Calculated properties

Q: What does r2SCAN meta-GGA give for interstitial ruthenium (Ru(i)) in Ru2Si in Pnma (Ru-Ru dumbbell on Ru's site, oriented about ⟨010⟩)?
A: The ΔV_rel, 96-site supercell is 21.5 Å^3 and the QTAIM charge of the Ru interstitial atom is -0.64 e.

Task: estimate the r2SCAN meta-GGA result for rhenium vacancy diffusion in rhenium (Re) in P6_3/mmc (self-diffusion).
Answer: ΔV_rel (ground state) -4.7 Å^3 and saddle-point relaxation volume -2.9 Å^3

Task: estimate the r2SCAN meta-GGA result for germanium on a lattice site (Ge(Rh)) in face-centered cubic elemental rhodium (remark: the same calculation in PBEsol missed its lab check).
Answer: relaxation volume ΔV_rel 0.3 Å^3, slope of the defect formation energy versus biaxial strain in the (111) plane (tensile positive) -8 meV/% and dE_f/dε (uniaxial stress ∥ [100], tensile ε > 0) -2 meV/%

Q: What does DD-r2SCAN give for the oxygen-hydrogen pair (O(N)–H(i)) in w-aluminium nitride (in its lowest form at each charge) (remark: not checked against measurements)?
A: The Ω_rel at q = 0 is 2.2 Å^3, the slope of the defect formation energy versus biaxial strain in the (001) plane (tensile positive) for charge state 0 is 1 meV/% and the slope of defect formation energy vs. axial tensile strain, uniaxial stress in the [100] direction, q = 0 is 0 meV/%.